Formula	Space group	System	Theory	Remark	Substitution energy [eV]
InAlPAs	Pm	Pb substituting for In (site 2 of 3), 1 in 6	DFT-PBEsol	-	1.45
GeCrTe3	-	antimony atom occupying a germanium lattice site in a sheet, sublattice concentration 1/6	LAK	doubtful: it includes the strain energy of another functional's geometry	0.64
ordered Si1.5Ge0.5C	P21, #4	phosphorus atom occupying a germanium lattice site, sublattice concentration 1/4	DFT (LDA)	doubtful: it includes the strain energy of another functional's geometry	-0.61
TiVSiGe	Pmm2	Ag substituting for Ti (next to 4 Ge, 2 Si and 6 Ti), 1 in 8	DFT-PBE	doubtful	2.12
ordered Mg0.25Zn0.75O	Cm, #8	fluorine atom occupying an oxygen lattice site (site 1 of 4), -2.4% biaxial strain in the (11-20) plane, 1/16 doping	PBE+rVV10L	doubtful: it includes the strain energy of another functional's geometry	0.29
BaAl4	I4/mmm	K substituting for Ba, 1 in 5	DFT-PBEsol	-	1.57
TaSiC2	P3m1, #156	vanadium atom occupying a silicon lattice site (site 3 of 3), sublattice concentration 1/9	DFT-PBE	doubtful: it includes the strain energy of another functional's geometry	-0.02
ZrHfN	Pmn21, #31	carbon atom occupying a nitrogen lattice site, sublattice concentration 1/8	DFT (r2SCAN)	-	1.82
Ga4ZnCdO8	F-43m, #216	nickel atom occupying a gallium lattice site, sublattice concentration 1/8	DFT-PBEsol	-	3.13
Al2NP	P3m1, #156	sulfur atom occupying a nitrogen lattice site, sublattice concentration 1/9	LAK	doubtful: it includes the strain energy of another functional's geometry	0.43
ordered TiSi0.75Ge0.25	Fmmm, #69	scandium atom occupying a titanium lattice site (site 2 of 2), sublattice concentration 1/16	DFT (r2SCAN)	-	0.18
ordered Hf0.5Ti0.5S2	Pc, #7	chlorine atom occupying a sulfur lattice site (site 4 of 4), sublattice concentration 1/16	LAK	doubtful: it includes the strain energy of another functional's geometry	-0.72